Simulation summary

MS1 run on IrMoNb2O8 in Imm2 finished: average volume per atom = 11.4 Å³ per atom
HSE06 run on Ga2Se3S2 in Cm finished: lattice parameter a = 10.42 Å, lattice parameter b = 6.307 Å, c lattice constant = 7.319 Å, density ρ = 4.283 g/cc, mean nearest-neighbour distance = 2.353 Å, cell angle beta (conventional cell) = 134.8 °